Formula & Space group & Method & Result \\
\hline
Zr5CoPb3 & P63/mcm & DFT (r2SCAN) & d ln μ/d ln V of the magnetic moment μ 1.17; bulk modulus 105 GPa \\
rhombohedral Th$_{2}$H$_{2}$SeS$_{2}$ & No. 166 & r2SCAN+rVV10 & formation energy per atom -1.7 eV/atom \\
orthorhombic C$_{5}$H$_{9}$NO$_{2}$ & No. 19 & hybrid DFT (HSE06) & calculated bandgap 6.4 eV \\
hexagonal Ni$_{12}$Hf$_{2}$P$_{7}$ & No. 174 & DFT (r2SCAN) & Hf 5d PDOS at E$_{F}$ (states/eV/Hf atom) 0.49; Ni 3d PDOS at E$_{F}$ (states/eV/Ni atom) 0.35; P 3p PDOS at E$_{F}$ (states/eV/P atom) 0.19 \\
tetragonal Pt$_{12}$Mn$_{3}$W & No. 123 & r2SCAN with spin–orbit coupling & magnetocrystalline anisotropy constant -1.30 MJ/m³; magnetocrystalline anisotropy energy -0.65 meV per magnetic atom; spin-only saturation magnetization μ₀M_s 0.69 T \\
tetragonal Ga$_{4}$In$_{3}$Ba$_{2}$Ge & No. 115 & DFT (r2SCAN) & spectral extent of optical hyperbolicity 0.00 eV; mean ε2 over 800–2500 nm (interband only, no Drude term) 30 \\
triclinic EuLiP$_{3}$O$_{9}$ & No. 2 & DFT (r2SCAN) & zz component of the Li electric-field-gradient tensor in its principal axis system -0.086 ×10²¹ V/m²; (V$_{xx}$ − V$_{yy}$)/V$_{zz}$ at the Li site 0.66; magnitude of e²qQ/h at the Li site 0.083 MHz; highest-frequency Li NQR line 0.044 MHz; zz component of the Eu electric-field-gradient tensor in its principal axis system 16.4 ×10²¹ V/m²; (V$_{xx}$ − V$_{yy}$)/V$_{zz}$ at the Eu site 0.18 \\
triclinic C$_{13}$H$_{14}$Cl$_{2}$F$_{6}$N$_{3}$P & No. 2 & r2SCAN+rVV10 & C–H nearest-neighbor distance 1.07 Å; C–N nearest-neighbor distance 1.27 Å; shortest C–C distance 1.36 Å; P–F nearest-neighbor distance 1.61 Å; C–Cl nearest-neighbor distance 1.73 Å \\
tetragonal AgPt$_{5}$As & No. 123 & DFT (r2SCAN) & per-atom electron population of the occupied As(4p) states 3.4; barycentre of the filled part of the As 4p band referenced to the Fermi energy -5.73 eV \\
tetragonal InSb$_{2}$O$_{4}$Cl & No. 123 & DFT (r2SCAN) & zz component of the Cl electric-field-gradient tensor in its principal axis system 2.85 ×10²¹ V/m²; (V$_{xx}$ − V$_{yy}$)/V$_{zz}$ at the Cl site 0.00; magnitude of e²qQ/h at the Cl site 5.64 MHz; highest-frequency Cl NQR line 2.82 MHz \\
hexagonal In$_{2}$CrZr$_{6}$ & No. 189 & DFT (r2SCAN) & plasma frequency ω$_{p}$ 1.64 eV; root-mean-square Fermi velocity 1.71 ×10⁵ m/s; λ × ρ$_{0}$ 34.3 ×10⁻¹⁶ Ω m²; minimum unscreened plasma frequency 1.22 eV; maximum plasma frequency 2.27 eV; resistivity × MFP along the best axis 19.4 ×10⁻¹⁶ Ω m² \\
GdWO4I & C2/m & DFT (r2SCAN) & total magnetic moment per atom 1.0 Bohr magnetons per atom \\
Sr4OCl6 & P63mc & r2SCAN+rVV10 & hole effective mass in the ab plane 11 m_0; hole mass parallel to the c-axis 6.1 m_0 \\
trigonal Nb$_{2}$Na$_{2}$SeS$_{3}$ & No. 156 & hybrid DFT (HSE06) & calculated bandgap 1.1 eV \\
tetragonal Zn$_{3}$AgZr$_{4}$ & No. 123 & DFT (r2SCAN) & interband contribution to ε$_{2}$ at 0.5 eV 40; interband contribution to ε$_{2}$ at 0.75 eV 41; interband contribution to ε$_{2}$ at 1 eV 31; interband contribution to ε$_{2}$ at 1.25 eV 25; interband contribution to ε$_{2}$ at 1.5 eV 23; interband contribution to ε$_{2}$ at 2 eV 23 \\
cubic AgCoSc$_{4}$ & No. 216 & DFT (r2SCAN) & on-site magnetic moment m_Co -0.11 μ_B \\